First-principles data

At the r2SCAN level, the (12-32) surface of Ga13Al14Ge2As27 (R3) shows a γ_surf of 1.01 J/m^2.
According to r2SCAN+rVV10, La3CSb (Pm-3m, no. 221) has a net magnetic moment μ of 0.00 μB per atom.
At the r2SCAN level, Cr3TeSe3 (P63/m, no. 176) shows a ΔEf of -0.63 eV/atom.
At the HSE06 (on a learned potential's structures, which DFT didn't relax again where its forces were small, with any size correction from that potential's own relaxations, and in HSE06's lattice) level, Ho3Th2Pa3O16 (Im-3m) (ion: H, by: interstitial, directions: 3) shows an energy barrier for interstitial hydrogen migration in three dimensions with the HSE06 hybrid functional of 0.44 eV.
According to r2SCAN, Al2ZnMgAs2Te2 (Pmc21, no. 26) has a bulk modulus K of 56 GPa.
At the the study of a defect (r2SCAN, against HSE06's band edges, with one trapped carrier's self-interaction removed) level, H at an interstitial site (H(i)) in Zn16S17 (C2, no. 5) shows a defect formation energy for a midgap Fermi level, minimized over the allowed atomic chemical potentials of 1.34 eV.
According to r2SCAN, Bi3RhLa6Se2 (C2/m, no. 12) has an atomic volume of 32.6 Å³/atom.
At the r2SCAN level, AlGaMo (P3212, no. 153) shows a bulk modulus K of 158 GPa.
According to r2SCAN, the (221) surface of B20 RuGe (P213) (remark: may be polar) has a γ_surf of 1.90 J/m^2.
At the r2SCAN level, Mg5Pd6Bi (P4/mmm) shows a bulk modulus K of 103 GPa.
At the r2SCAN level, a (001)-oriented Fe2MgO4 surface (Imma, no. 74) (remark: may be polar) shows a γ_surf of 1.46 J/m^2.
According to r2SCAN, Ca2Mg2PtAs3 (P63/mmc) has an atomic volume of 22.4 Å³/atom.